{"formula": "Sb32Se68 glass", "xc": "DFT-r2SCAN", "static dielectric constant": 17.965}
{"formula": "Sb11S73Se16 glass", "xc": "DFT-r2SCAN", "static dielectric constant": 6.652}
{"formula": "amorphous Sb17Te47Se36", "xc": "DFT-r2SCAN", "static dielectric constant": 26.044}
{"formula": "Sb34Se66 glass", "xc": "DFT-r2SCAN", "static dielectric constant": 20.786}
{"formula": "Si68C22O10 glass (density 2.239 g/cm³)", "xc": "DFT-r2SCAN", "remark": "a learned potential made the glass", "static dielectric constant": 14.761}